Computed values

harmonic transition-state theory on RPBE//rev-vdW-DF2 predicts that formation of cyclo[C(CH<sub>2</sub>CH<sub>3</sub>)CH<sub>2</sub>CH<sub>2</sub>CH<sub>2</sub>CHCH]* and H* from cyclo[C(CH<sub>2</sub>CH<sub>3</sub>)CH<sub>2</sub>CH<sub>2</sub>CH<sub>2</sub>CH<sub>2</sub>CH]* on the Ru(0001) facet has a log10(k<sub>rev</sub>/s⁻¹) at 300 °C, per site at unit coverages of 8.2 and a log10 of the reaction probability per incident gas molecule at 300 °C of -9.7.
harmonic transition-state theory on r2SCAN+rVV10//rev-vdW-DF2 gives the elementary step CHCHCHCC* → CHCHCH* + C2* over the Si termination of CoSi<sub>2</sub>(111) covered by an additional 16.1 Si atoms per nm² (A = 1.12 nm²) (remark: the same calculation in rev-vdW-DF2 missed its lab check on clean surfaces' barriers; the surface itself rearranges; the products may have a lower form, or attract) a log10(k<sub>rev</sub>/s⁻¹) at 300 °C, per site at unit coverages of 8.6.